[r²SCAN] reduced-density amorphous InGaZnO4 (ρ = 5.53 g cm⁻³), O atom (bonded to 1 In, 1 Ga and 1 Zn; 2.82 Å from the defect) at an O vacancy holding two H (charge 0; as two H on metals; the missing O was bonded to 1 In, 1 Ga and 1 Zn; nearest metals Zn at 2.6 Å, In at 2.6 Å, Ga at 2.7 Å, Zn at 2.9 Å and Zn at 3.2 Å) (remark: not checked against measurements; a learned potential made the glass; with the core hole its sign may differ): initial-state O 1s core-level shift (CLS) from the mean O binding energy in the defect-free film = -0.54 eV, initial-state O 1s core-level binding energy shift relative to the same atom in the defect-free structure = -0.53 eV